DFT results

SnGeS$_{2}$ (space group Pmn2$_{1}$, No. 31); r2SCAN and r2SCAN+rVV10; electronic permittivity 12.0; ionic permittivity 12.2; refractive index 3.46; birefringence 0.229; reflectance below the gap 0.304; electronic polarisability 17.0 Å³ per formula unit
TiRuTe (titanium ruthenium telluride) (space group F$\bar{4}$3m, No. 216); DFT (r2SCAN); mean longitudinal polar phonon 37 meV
half-Heusler HfNiSn; DFT (r2SCAN); largest longitudinal e 0.07 C/m²; largest longitudinal d 0.4 pC/N; largest shear d 0.8 pC/N; size of hydrostatic d 0.0 pC/N; largest longitudinal g 2.2 mV m/N; largest thickness coupling k2 0.0 %
Ba$_{2}$ZnN$_{2}$ (barium zinc nitride) (space group I4/mmm, No. 139); DFT (r2SCAN); rms displacement along one axis at 0 K (Ba) 0.040 Å; rms displacement along one axis at 0 K (Zn) 0.046 Å; rms displacement along one axis at 0 K (N) 0.072 Å